Calculated properties

Within MS0, AgAuSb<sub>2</sub>Te<sub>2</sub> (Cm) is found to have a cell volume per atom of 26.5 Å³/atom.
A neutral missing molybdenum atom (Va<sub>Mo</sub>) in VWMoRu (F-43m) (simulation box of 32 atoms) was studied in PBEsol, where its average DOS within approximately ±0.4 eV of the Fermi level equals 1.019 states/eV per atom.
Chlorine on the sulfur site (Cl<sub>S</sub>) (site 1 of 2) in arsenic monosulfide (P2<sub>1</sub>2<sub>1</sub>2<sub>1</sub>) (on 1 of 16 sublattice sites) was studied in r2SCAN+D3(BJ), where its substitutional energy equals -0.02 eV.
Germanium on the phosphorus site (Ge<sub>P</sub>) in AgPS<sub>4</sub> (P-1) (on 1 of 6 sublattice sites) was studied in r2SCAN+D3(BJ) (remark: doubtful: the moment doesn't fit the electron count, so bands are partly filled on this k-mesh), where its total magnetic moment per cell equals 0.750 μB and its largest single-site spin moment (m<sub>max</sub>) equals 0.133 μB.
The (010) surface of Bi3SbSe6 (P21/m) (8.2 Å film) was studied in HSE12s, where its theoretical E<sub>gap</sub> equals 1.89 eV.
Within PBEsol, Ag substituting for Pb in β-LiPb (Pm-3m) (1 in 16) is found to have an average DOS within approximately ±0.4 eV of the Fermi level of 0.346 states/eV per atom.
Within r²SCAN, AlGa<sub>4</sub>NP<sub>4</sub> (Cm) is found to have a mean shortest distance from Ga to any other atom of 2.195 Å and a mean shortest distance from Al to any other atom of 1.894 Å.
Niobium on the hafnium site (Nb<sub>Hf</sub>) in Hf<sub>2</sub>TiGeO<sub>8</sub> (P2/m) (on 1 of 4 sublattice sites) was studied in PBEsol, where its substitutional energy equals 2.54 eV.
Within MS-PBEl, rhombohedral arsenic telluride is found to have a theoretical widest DOS gap near the Fermi level E<sub>F</sub> of 0.238 eV and a theoretical electronic gap between occupied and empty levels of 0.238 eV. When As2Te3 (amorphous) is measured, the optical gap is 0.82 eV (298 K, Tauc gap).
Within r²SCAN, the (010) surface of BaAgBiTe<sub>3</sub> (P2<sub>1</sub>/m) (4.5 Å slab) is found to have an ionization energy of 4.94 eV.
Within r²SCAN, a neutral silicon-on-magnesium antisite (Si<sub>Mg</sub>) in MgNiSi (P4/nmm) (simulation box of 48 atoms) is found to have an average DOS within approximately ±0.4 eV of the Fermi level of 0.473 states/eV per atom.
The (010) surface of In4NP2As (Cm) (4.0 Å film) was studied in HSE06, where its theoretical smallest direct gap equals 2.504 eV.
Sn substituting for Nb (site 2 of 4) in Nb6WIr (Amm2) (8.33% Sn) was studied in PBEsol, where its average DOS within approximately ±0.4 eV of the Fermi level equals 0.756 states/eV per atom.
Within PBEsol, a neutral zirconium-on-scandium antisite (Zr<sub>Sc</sub>) in ScHf<sub>3</sub>Zr<sub>2</sub> (P-62m) (pure-element reservoirs, 48-atom supercell) is found to have a formation energy E<sub>f</sub> of 0.11 eV.
Within PBEsol, the (110) surface of HfO2 (Pca21) (7.2 Å film) is found to have an ionization energy of 5.83 eV.
Within HSE06, HgN2 (C2/m) (remark: doubtful: it includes the strain energy of another functional's geometry) is found to have an E<sub>form</sub> of 0.07 eV atom⁻¹.